| formula | symmetry | case | functional | remark | result |
|---|---|---|---|---|---|
| amorphous InGaZnO4 (cooled at 270 K/ps) | - | O atom (neighbours Ga at 1.89 Å (which has 4 O), Zn at 1.92 Å (4 O), Zn at 2.12 Å (4 O), In at 2.29 Å (4 O); 3.18 Å from the defect) at an O vacancy (charge +1; the missing O was bonded to 2 In and 1 Zn; nearest metals Zn at 1.9 Å, In at 2.2 Å, In at 2.5 Å, Zn at 2.8 Å and Zn at 3.1 Å) | r2SCAN | a learned potential made the glass; this form is never the stable one in HSE06 | net s spin on the atom (in its PAW sphere) 0.009 electrons; net p spin on the atom (in its PAW sphere) 0.064 electrons |
| gas-phase reaction Rh(acac)(cod) + H2 → RhH(cod) + Hacac | - | acac: acetylacetonato, cod: 1,5-cyclooctadiene | transition-state theory on ωB97M-V//PBE0-D3(BJ) | not checked against measurements; the saddle lies below the separated products; oxidative addition wasn't searched | log10 of the rate per molecule in s⁻¹ under 100 Pa of the co-reactant (200 °C) -8.2; log10 of the rate per molecule in s⁻¹ under 100 Pa of the co-reactant (300 °C) -6.0; log10 of the rate per molecule in s⁻¹ under 100 Pa of the co-reactant (400 °C) -4.5 |
| HfZrO4 | #7 | Ge dopant on a Hf site, polar orthorhombic phase, Hf and Zr in alternate (001) planes, charge -1, spin 1/2, about C1 symmetry, nucleus: Zr with 7 O at 2.06 to 2.29 Å, 3.45 Å from the atom with the most spin | HSE06 | this charge is never the stable one; the isotropic part is numerically unsure by about 3 MHz; the isotropic part lacks core polarization | isotropic ⁹¹Zr hyperfine coupling a -3.98 MHz |
| pristine TiN (100) facet | - | N atom (bonded to 2 C and Si, and to Ti of the surface) of intact adsorbed trimethyl(pyrrolidino)silane, coverage 0.86 per nm² | r²SCAN on r²SCAN+rVV10 geometries | - | Bader charge of N (ground state) -1.44 e |
| Hf0.5Zr0.5O2 in the monoclinic P21/c phase, La substituting on 3.12% of cation sites and F on 1.56% of anion sites | - | stress-free, one quasi-random Zr16Hf15LaO63F cell | r²SCAN+rVV10 | not checked against measurements | shortest edge of the pseudocubic cell 5.134 Å; middle edge of the pseudocubic cell 5.225 Å; longest edge of the pseudocubic cell 5.288 Å |
| Ti | #194 | migration of the O interstitial, in the fastest direction, nearly isotropic, under 1 bar of O2, as if the solution stayed dilute and no compound formed | r²SCAN + harmonic transition-state theory | this method missed its lab check on diffusivities; beyond the dilute limit, so only a formal value | log10 of the permeability in atoms/(m s) (100 °C) 69.1; log10 of the permeability in atoms/(m s) (400 °C) 46.3; log10 of the permeability in atoms/(m s) (800 °C) 35.8 |
| atomic Br adsorbed on Al-terminated Al3Ti(110) | - | - | rev-vdW-DF2 | this method missed its lab check on binding energies | harmonic free energy of adsorption at 10 Pa (200 °C) -2.25 eV; harmonic free energy of adsorption at 10 Pa (300 °C) -2.05 eV; harmonic free energy of adsorption at 10 Pa (400 °C) -1.85 eV |
| gas-phase FeCl(CO) fragmentation yielding FeCl and CO | - | - | B2GP-PLYP-D3(BJ)//ωB97X-D3(BJ) | not checked against measurements; spin-contaminated; a ground state's spin is unsure | bond dissociation energy at 0 K 1.32 eV |
| a 4-atom Ag cluster on Si(111), with one CH3 on each top Si atom | - | unreacted with the surface | r²SCAN+rVV10 | this method missed its lab check; the flat form may be barely stable, or a saddle | energy of the heaped or upright form less the flat-lying form -0.10 eV |
| amorphous HfO2 with 6.7 OH per nm² | - | reaction O-H* + Hf(MeCp)2Me2 → O-Hf(MeCp)2Me* + CH4 (Hf(MeCp)2Me2 = dimethylbis(methylcyclopentadienyl)hafnium) at a full inhibitor layer of bis(dimethylamino)dimethylsilane (bound by SiMe2(NMe2)2 + H* → SiC4H12N* + C2H7N; 1.7 per nm²), 1.19 nm² cell, gas at 10 Pa | transition-state theory on ωB97M-V//r²SCAN+rVV10 | not checked against measurements; crowded by its periodic images; one patch of a glass that a learned potential made; with estimated vibrations | log10 of the net rate per site in s⁻¹, ignoring competing reactions (150 °C) -13.8; log10 of the net rate per site in s⁻¹, ignoring competing reactions (250 °C) -11.8; log10 of the net rate per site in s⁻¹, ignoring competing reactions (350 °C) -10.4 |
| amorphous Ga-Zn mixed oxide with a molar Ga-to-Zn ratio of 1:2 | - | Ga atom (bonded to 4 O; 3.27 Å from the defect) at interstitial H (charge +1; as a hydroxyl; nearest metals Zn at 2.3 Å, Ga at 2.4 Å, Ga at 2.8 Å, Zn at 3.0 Å and Zn at 3.1 Å) | r2SCAN | not checked against measurements; a learned potential made the glass; includes a lasting rearrangement of the glass; without the cell's charged background, about 0.2 eV higher per unit of positive charge; with the core hole its sign may differ | initial-state Ga 1s binding-energy shift (relative to its element's mean in the defect-free film) 0.27 eV; initial-state Ga 1s binding-energy shift (relative to the same atom without the defect) 0.03 eV |
| layered hexagonal Al0.67Sc0.33N doped with 16.7 cat% B, held flat | - | clamped to the wurtzite phase's (0001) plane at -1% biaxial strain, one quasi-random Al24Sc16B8N48 cell | PBEsol | not checked against measurements | energy relative to the wurtzite film 198.0 meV per formula unit |
| gaseous Ga(iPr) | - | name: isopropylgallium | ωB97X-D3(BJ) | - | zero-point energy 2.500 eV |
| Ge(100) slab with N surface coverage of 3.1 atoms per square nanometre, built from the bare p(2×2) surface with buckled dimers | - | 1.28 nm² cell | r²SCAN+rVV10 | a rebuilt layer, which a real surface needn't reach | mean Bader charge before the modification (surface Ge bonded to 1 N of the added atoms) 0.00 e; mean Bader charge after the modification (surface Ge bonded to 1 N of the added atoms) 0.59 e; mean length of the intact back bonds to Ge before the modification (surface Ge bonded to 1 N of the added atoms) 2.495 Å; mean length of the intact back bonds to Ge after the modification (surface Ge bonded to 1 N of the added atoms) 2.521 Å |
| gaseous HfCp2(OH) | - | name: bis(cyclopentadienyl)(hydroxo)hafnium | PBE0-D3(BJ)//ωB97X-D3(BJ) | not checked against measurements | vertical ionization energy 5.57 eV; adiabatic ionization energy 5.51 eV |
| methylated amorphous SiO2 with 2.8 Si-CH3/nm² and 1.4 OH/nm² (model of SiOCH) | - | reaction OH* + CF3COOH → O2CCF3* + H2O, 1.45 nm² cell, gas at 10 Pa | transition-state theory on optB88-vdW//r²SCAN+rVV10 | not checked against measurements; one patch of a glass that a learned potential made; the slab may have a lower form | Arrhenius activation energy of desorption of the gaseous product (250 °C) 0.30 eV; log10 of the rate constant of desorption of the gaseous product in s⁻¹ (250 °C) 11.9 |
| Sc-substituted wurtzite AlN (25% cation-site substitution) | - | (0001) film at +3% biaxial strain, one quasi-random Al36Sc12N48 cell, lowest unconstrained path found for polarization reversal in 48 formula units | r²SCAN+rVV10 | - | volume per cation site (at the transition state) 22.77 Å³; c/a ratio (at the transition state) 1.441; calculated band gap (at the transition state) 2.87 eV |
| an isolated pair of neutral He and Ar atoms | - | lowest electronic state found, spin-unrestricted | scalar-relativistic r²SCAN | - | net number of unpaired spins (1.6 Å apart) 0.00; net number of unpaired spins (1.8 Å apart) 0.00; net number of unpaired spins (2 Å apart) 0.00; net number of unpaired spins (2.2 Å apart) 0.00; net number of unpaired spins (2.4 Å apart) 0.00; net number of unpaired spins (2.6 Å apart) 0.00 |
| fluorinated β-Ga2O3(010) with 11.6×10¹⁴ F/cm² | - | reaction Ga* + 3 F* + 3 Hhfac(g) → Ga vacancy + Ga(hfac)3(g) + 3 HF(g) at a top Ga atom (originally bonded to 3 F and 2 O), 1.37 nm² cell | ωB97M-V//r²SCAN+rVV10 | r2SCAN+rVV10 missed its lab check on which materials etch; the surface is metastable, as it has a lower form | overall reaction energy per atom removed 3.31 eV |
| bare Mo(110) versus amorphous SiO2 with 4.1 OH per nm² | - | initial uptake of trimethylindium after the inhibitor (dimethylamino)trimethylsilane (100 Pa; a layer with a one-molecule gap in each cell wherever it stays), precursor at 10 Pa | transition-state theory on optB88-vdW//r²SCAN+rVV10 (no better than guessing on published processes) | r2SCAN+rVV10 missed its lab check on sticking probabilities; first steps on ideal surfaces, not a film's selectivity; one patch of a glass that a learned potential made; the slab has a lower form; this approach missed its lab check on selectivity; uptake on Mo(110) may be too high; uptake on SiO2 may be too high | log10 of the uptake rate on Mo(110) over that on SiO2 (150 °C) 5.6; log10 of the uptake rate on Mo(110) over that on SiO2 (250 °C) 5.7 |
| CdCl2-type CoCl2 | - | - | optB88-vdW//rev-vdW-DF2 | not checked against measurements; open d shells are described poorly without a U | harmonic free energy of formation at 200 °C (from solid Co and Cl2 gas at 1 bar) -0.554 eV/atom; harmonic free energy of formation at 300 °C (from solid Co and Cl2 gas at 1 bar) -0.505 eV/atom; harmonic free energy of formation at 400 °C (from solid Co and Cl2 gas at 1 bar) -0.457 eV/atom |
| IrP2 | #14 | - | optB88-vdW//rev-vdW-DF2 | not checked against measurements | harmonic free energy of formation at 200 °C (from solid Ir and black phosphorus) -0.680 eV/atom; harmonic free energy of formation at 300 °C (from solid Ir and black phosphorus) -0.672 eV/atom; harmonic free energy of formation at 400 °C (from solid Ir and black phosphorus) -0.665 eV/atom |
| isolated neutral Mg–Rb diatomic system | - | lowest electronic state found | scalar-relativistic r²SCAN | - | energy of the next electron configuration found above the lowest (0.7 Å apart) 0.06 eV; energy of the next electron configuration found above the lowest (0.8 Å apart) 0.46 eV; energy of the next electron configuration found above the lowest (0.9 Å apart) 0.38 eV; energy of the next electron configuration found above the lowest (1 Å apart) 0.02 eV; energy of the next electron configuration found above the lowest (1.1 Å apart) 0.32 eV; energy of the next electron configuration found above the lowest (1.2 Å apart) 0.46 eV |
| Pd3As | I-4 | r2SCAN structure | r²SCAN+SOC | - | mean Fermi velocity 3.46 ×10⁵ m/s |